With PBEsol+D3(BJ), we obtain for MgCd2SnO4 [Amm2] a calculated energy gap between occupied and unoccupied states of 0.574 eV.
Calculations on As substituting for S in a sheet of SnSSe (1 out of 12) with PBEsol yield a M_tot per cell of 1 μB and a max. atomic spin moment m_s of 0.263 μB.
With HSE06, we obtain for the (10-11) facet of Na3Bi [P-3c1] (thickness t = 10.3 Å) an electron affinity χ of 3.1 eV.
Calculations on the (1 0 0) facet of Ti4NbGa3 [I4/mmm] (thickness t = 6.5 Å) with PBEsol yield a vacuum work function of 4.5 eV.
With PBEsol, we obtain for the (1 0 0) facet of Ga5N2P2As [Imm2] (thickness t = 7.3 Å) a surface formation energy of 0.8 J/m^2.
Calculations on the (1 1 0) facet of BaHg2 [Imma] (thickness t = 10.8 Å) with HSE06 yield a calculated E_gap of 0.0 eV.
With r2SCAN, we obtain for Sn substituting for Ga in Y5Ir2Ga [Fmmm] (1 out of 4) a substitutional energy of -0.6 eV.
Calculations on Y4Po3Te [Pm-3m] with rev-vdW-DF2 (remark: doubtful: the cell and its end members may not have kept one structure) yield an energy relative to the composition-weighted average of YPo and YTe in their Fm-3m forms of 7.360 meV per atom.
Calculations on a neutral Ga vacancy (site 3 of 3) in ordered Ga0.375Al0.625Sb [R3m] (48-atom supercell, referenced to the pure elements) with GAM (remark: doubtful: it includes the strain energy of another functional's geometry) yield an E_f of 1.8 eV.
With r2SCAN, we obtain for the (0 1 0) facet of TaNb3Mo [P-1] (thickness t = 10.3 Å) a surface formation energy of 2.6 J/m^2.
With N12, we obtain for YCu4As2 [P42/mnm] (remark: doubtful: it includes the strain energy of another functional's geometry) a formation energy of -0.5 eV per atom.
Calculations on the (1 1 1) facet of Ti3Ga [Pm-3m] (thickness t = 9.2 Å) with HISS yield a calculated E_gap of 0.0 eV.
With HSE06, we obtain for a neutral Se vacancy (site 3 of 4) in Hg2Zn5Se7 [Imm2] (supercell of 28 atoms) a calculated maximum gap around the Fermi energy of 1.789 eV and a calculated energy gap between occupied and unoccupied states of 1.789 eV.
Calculations on neutral Se on the Te site in ordered InTe0.5Se0.5 [R-3m] (supercell of 28 atoms) with LDA yield a near-Fermi-level density of states (DOS, window half-width ≈ 0.4 eV) of 0.486 states/eV per atom.
Calculations on the (1 0 0) facet of RhAg2Zn5 [I4/mmm] (thickness t = 5.9 Å) with HSE06 (remark: doubtful) yield a near-Fermi-level density of states (DOS, window half-width ≈ 0.2 eV) of 0.273 states/eV per atom.
Calculations on InGa2AlS6 [C2/c] with PBEsol yield an elastic-constant Debye temperature T_D of 355.5 K.
Calculations on the (11-20) surface of KTaO3 [R-3] (5.4 Å film) with r2SCAN yield a surface formation energy of 0.6 J/m^2.
With PBEsol, we obtain for a neutral Sb vacancy in Sr2SbBr [R-3m] (supercell of 28 atoms) (remark: doubtful) a calculated maximum gap around the Fermi energy of 0.395 eV.
With LDA, we obtain for the (1 1 0) facet of NbCu2Zn3 [P4/mmm] (thickness t = 8.0 Å) a vacuum work function of 4.2 eV.
Calculations on the (110) surface of Ag2CdGeSe2Te2 [Fmm2] (6.1 Å film) with LDA yield an electron affinity χ of 4.4 eV.
With HISS+SOC, we obtain for a 2D sheet of ordered HfS0.5Se1.5 [P2/m] (1L) an electron affinity χ of 4.9 eV.
Calculations on neutral Ti on the Al site in Ti2Al [P-62m] (supercell of 36 atoms) with HSEsol yield a near-Fermi-level density of states (DOS, window half-width ≈ 0.4 eV) of 0.427 states/eV per atom.
Calculations on ordered InAs0.8Sb0.2 [I-4] with GFN1-xTB (tight binding) yield a stiffness matrix element C44 of 16.45 GPa, a ν (Hill average) of 0.389, an empirical-model Hv of 1.787 GPa, a longitudinal sound velocity v_l (polycrystalline) of 3.390 km s⁻¹, a transverse acoustic velocity v_T in polycrystalline form of 1.448 km s⁻¹ and an elastic-constant Debye temperature T_D of 158.1 K.
With r2SCAN, we obtain for the (1 0 1) facet of Ir2AuSi2 [I4/mmm] (thickness t = 10.4 Å) a surface formation energy of 2.1 J/m^2.